Simulation summary

crystal; space group; functional; volume [Å3/atom]
InGaS2; R3m; PET-OMAD-S+D3(BJ) (machine-learned potential); 22.2